Calculated properties

Formula; Space group; Method; Remark; Mixing energy relative to Pb₂Sn₂SeTe₃ and Pb₂Sn₂SeS₃ in the R3m structure [meV/atom]
monoclinic Pb₄S₅Se₂Sn₄Te; Pm; sX-LDA; doubtful: it includes the strain energy of another functional's geometry; 11.87